{"compound": "gaseous Ru3(CO)12 in the saturated vapor over solid Ru3(CO)12", "system": "molecular crystal, space group P21/c, Z = 4 in the primitive cell", "method": "rev-vdW-DF2", "remark": "this method missed its lab check on differences between like compounds; melting and decomposition are ignored; this method overstates metal-organics' vapor pressures, on average over tenfold; this functional's sublimation energies depend on the pseudopotentials", "equilibrium mole fraction at the temperature corresponding to a vapor pressure of 1 mmHg": 1}
{"compound": "reaction GeF4(NH3)(g) + e⁻ → GeF3(NH3)⁺(g) + F⁻(g) + e⁻", "method": "PBE0-D3(BJ)//ωB97X-D3(BJ)", "remark": "not checked against measurements", "0 K thermochemical threshold energy [eV]": 8.93}